Simulation summary

tetragonal Mn2Rh9Ir (P4/mmm); r2SCAN meta-GGA; Mn 3d projected DOS at the Fermi level (states/eV per Mn atom) 0.48; Rh 4d projected DOS at the Fermi level (states/eV per Rh atom) 1.02; Ir 5d projected DOS at the Fermi level (states/eV per Ir atom) 1.02
tetragonal Ti2VFe5B2 (P4/mbm); r2SCAN meta-GGA; V NQCC (absolute value) 1.40 MHz; max. NQR freq. (V) 0.300 MHz; V_zz(B) -0.02 ×10²¹ V/m²
monoclinic silicon(IV) oxide (Cc); r2SCAN meta-GGA; hole band mass in a direction inclined at 4° to [001] 1.4 m₀; effective hole mass parallel to b 6.6 m₀; hole effective mass at 4° from the normal to the bc plane 18 m₀
tetragonal SrLaSn2 (P4/mmm); r2SCAN meta-GGA; spectral width of the indefinite-permittivity range 0.00 eV; interband ε_2 averaged over 800–2500 nm 18
TiVMoMn (P4mm); r2SCAN meta-GGA; nearest-neighbour V–Mo distance 2.63 Å; nearest-neighbour V–Mn distance 2.65 Å; nearest-neighbour Ti–Mo distance 2.70 Å
Y2Rh3In (P-3m1); r2SCAN meta-GGA; atomic volume 19 A^3/atom
InGa2Sn4 (Cmmm); r2SCAN meta-GGA; ħω_p 7.55 eV; √⟨v_F²⟩ 10.8 ×10⁵ m/s; product of electrical resistivity ρ and carrier mean free path λ 9.98 ×10⁻¹⁶ Ω m²; ω_p,min 6.62 eV; largest intraband plasma frequency 8.03 eV; product of bulk resistivity and mean free path (ρ_0λ) along the optimal axis 8.92 ×10⁻¹⁶ Ω m²
monoclinic RhTiRuSe4 (Cm); r2SCAN meta-GGA; total magnetic moment per atom 0.1 Bohr magnetons per atom